1. GaZnON (P3m1): DFT (r2SCAN) volume 12 Å³/atom